| Crystal | Space group | Case | Method | Frequency of the lowest Γ-point optical mode (negative values denote imaginary frequencies) [cm^-1] |
|---|---|---|---|---|
| SnMgPSb | I2₁2₁2₁, orthorhombic | - | PET-OMat-S (machine-learned potential) | 63.21 |
| Pd₃Mo | P6₃/mmc, hexagonal | - | EAM (force field) | 65.85 |
| Co₁₀Cu₂MoW₃ | P4/mmm, tetragonal | - | PET-OMat-S (machine-learned potential) | 66.62 |
| Pd₃Co₄Fe₃ | P3m1, trigonal | - | EAM (force field) | 32.01 |
| CaMgSc8Cd2Zn4 | P2/m | - | MACE-MPA-0 (machine-learned potential) | 33.73 |
| C₁₂H₁₀N₂Te₂ | P1, triclinic | - | PET-OMAD-S+D3(BJ) (machine-learned potential) | 45.82 |
| Hg3Se2Te | P31m | - | PET-OMAD-S (machine-learned potential) | 15.55 |
| AuPtSb₂ | P3̄m1, trigonal | - | PET-OMat-S (machine-learned potential) | 39.36 |
| Ni₂F₅ | C2/c, monoclinic | - | PET-OMat-S (machine-learned potential) | -303.7 |
| LuCu5 | F-43m | on the lattice of UCu5 | PBEsol | 99.01 |
| NbPSe | P4/nmm, tetragonal | - | PET-OMat-S (machine-learned potential) | 68.96 |
| Bi₂AgCa | P4/nmm, tetragonal | - | PET-MAD-S 1.6 (machine-learned potential) | 21.99 |
| WNb₆ | R3̄, rhombohedral | - | GFN1-xTB (tight binding) | 77.21 |
| Ga₅In₂P₅Sb₂ | R3m, rhombohedral | - | SevenNet-0 (machine-learned potential) | 24.72 |
| Sb₄Te₂S | R3̄m, rhombohedral | - | rVV10 | 26.90 |
| Al₃GaNi₄La₂ | P4̄m2, tetragonal | - | HSE06 | -29.25 |